{"formula": "Te4O4SeS3", "sg": "Cm", "xc": "HSE06+D3", "energy of mixing from TeOSe and TeOS in the P21/m structure [meV/atom]": -0.353}